{"compound": "OH-terminated amorphous SiO2 (4.1 OH nm⁻²)", "system": "(2,4-dimethylpentadienyl)(ethylcyclopentadienyl)ruthenium adsorbed on a full inhibitor layer of (dimethylamino)trimethylsilane (bound by SiMe3(NMe2) + H* → SiC3H9* + C2H7N; 2.8 per nm²), 1.45 nm² periodic slab, gas held at 10 Pa", "method": "transition-state theory on r²SCAN+rVV10", "remark": "not checked against measurements; one patch of a glass that a learned potential made; the slab has a lower form; with estimated vibrations", "common logarithm of the fraction of sites occupied by the intact molecule at equilibrium at 250 °C, disregarding reactions": -10.2}